DFT results

Crystal; Case; Functional; Remark; Energy relative to the bulk rutile (P42/mnm) phase and free HF and H2O at 0 K [meV per cation]; Energy of the crystal that it was cut from relative to the bulk rutile (P42/mnm) phase [meV per cation]
a free-standing (100) film of 8 cation layers cut from anatase (I41/amd) TiO2; 2×1 cell, with 4 × (O replaced by 2 F) on each face per 72 Å² cell; PBEsol on r2SCAN+rVV10 geometries; "not checked against measurements; these methods wrongly put other TiO2 phases below rutile"; -217.2; -63.4